First-principles data

Compound & Space group & System & Functional & Remark & Calculated bandgap energy [eV] & lab value \\
\hline
Ge$_{2}$SiC & P$\bar{4}$m2, #115 & +2% biaxial strain in the (100) plane, other dimensions held & optB86b-vdW & - & 0.00 & - \\
Ti$_{3}$Co$_{2}$NiSi$_{3}$ & Amm2, #38 & +2.25% biaxial strain in the (001) plane, other dimensions held & DFT (PBE) & - & 0.00 & - \\
TiSiGe & Pnma & - & DFT (r2SCAN) & - & 0.00 & - \\
Mg$_{3}$ZnO$_{4}$ & Cmmm, #65 & - & LAK & - & 4.38 & - \\
TiO$_{2}$ & Pnma, #62 & - & DFT (PBE) & - & 2.98 & TiO2 (phase not stated): band gap 3.2 eV \\
diamond cubic Si & - & - & DFT (LDA) & - & 0.45 & band gap 1.11 eV (300 K) \\
TaNbCN & P4/mmm, #123 & +4.5% uniaxial strain along [001] & SCAN & - & 0.00 & - \\
Mo$_{2}$Co & Fm$\bar{3}$m, #225 & at 2.5 GPa & DFT (PBEsol) & not the ground state & 0.00 & - \\